Simulation summary

[HSE06 hybrid DFT] hexagonal BN, defect pair of a boron-on-nitrogen antisite defect and a boron-on-nitrogen antisite defect (B_N–B_N), at the measured lattice, charge -1, spin 1/2, about Cs symmetry, nucleus: B with 2 N at 1.47 to 1.51 Å and 1 B at 1.69 Å, 1.69 Å from the atom with the most spin, mean of 2 alike: quadrupole coupling eQVzz/h of ¹¹B = 3.27 MHz, field-gradient asymmetry η = 0.26, net spin on the atom (in its Voronoi cell) = 0.125 electrons, net s spin on the atom (in its PAW sphere) = 0.007 electrons, net p spin on the atom (in its PAW sphere) = 0.053 electrons